| Compound | Symmetry | System | Theory | Result |
|---|---|---|---|---|
| Ba<sub>2</sub>HfO<sub>4</sub> | Pbam | - | DFT-r2SCAN | lowest q = 0 optical phonon frequency ν<sub>opt</sub> (minus sign if imaginary) -31.12 cm-1 |
| Hf<sub>2</sub>Rh | P-3m1 | - | DFT-PBEsol | bulk modulus K 154 GPa |
| PtNi<sub>2</sub>Ga<sub>3</sub> | P4/mmm | - | DFT-HSE06 | formation enthalpy -0.5 eV/atom |
| CSi<sub>3</sub> | P-3m1 | - | DFT-PBEsol | Debye temperature (elastic) 652.0 K |
| Ag<sub>2</sub>SiTe<sub>3</sub> | Imm2 | - | DFT-PBEsol | volume per atom 29 Å3/atom |
| AlGaTe<sub>3</sub> | Cc | +1% biaxial strain in the (100) plane | DFT-HSE06 | distance from Te to its farthest first-shell neighbor 2.690 Å; strain perpendicular to the (100) plane -0.334 % |
| LaLuCN2O2 | P3m1 | - | SevenNet-l3i5 (machine-learned potential) | Hill shear modulus 27.96 GPa; VRH Young's modulus 77.51 GPa; C<sub>11</sub> 153.4 GPa; C<sub>12</sub> 83.80 GPa; C<sub>13</sub> 86.92 GPa; C<sub>33</sub> 211.4 GPa |
| Hg<sub>2</sub>Ge<sub>2</sub>Bi<sub>3</sub>As | C2 | - | DFT-r2SCAN | avg. NN distance at the Bi site (4 neighbors) 2.878 Å |